freestanding Hf0.5Zr0.5O2 membrane with (010) faces and 6 cation layers, derived from the monoclinic P21/c polymorph, alternating planes of hafnium and zirconium, uptake of 1 NH3 per 27 Å² cell on each face | one-shot HSE06 on r2SCAN+rVV10 orbitals and geometries (remark: not checked against measurements; sensitive to the arrangement of H; the k-mesh can miss a band edge) | E_EA from the bulk CB edge on the high-vacuum-level side of the film: 1.96 eV | E_ea relative to the bulk conduction-band edge (face with the lower vacuum energy): 1.92 eV
a free-standing (010) film of 6 cation layers cut from polar orthorhombic (Pca21) HfO2, polar axis c, with 3 H2O taken up on each face per 26 Å² cell | one-shot HSE06 on r2SCAN+rVV10 orbitals and geometries (remark: not checked against measurements; some molecules are loosely bound and turn easily; sensitive to the arrangement of H; the k-mesh can miss a band edge) | E_EA from the bulk CB edge on the high-vacuum-level side of the film: 0.94 eV | E_ea relative to the bulk conduction-band edge (face with the lower vacuum energy): 0.90 eV
isolated slab with 5 metal-atom layers built from bulk P42/nmc ZrO2 in the (101) orientation, hkl in the 3.6 × 3.6 × 5.2 Å cell setting, 1 H2O/45 Å² adsorbed on each face | one-shot HSE06 on r2SCAN+rVV10 orbitals and geometries (remark: not checked against measurements; sensitive to the arrangement of H; the k-mesh can miss a band edge) | electron affinity from the bulk CBM, averaged over both surfaces: 2.13 eV
isolated TiO2(001) slab of 6 cation layers cleaved from bulk anatase (I41/amd), clean surface | HSE06 on r2SCAN+rVV10 geometries (remark: not checked against measurements; the k-mesh can miss a band edge) | electron affinity from the bulk CBM, averaged over both surfaces: 4.25 eV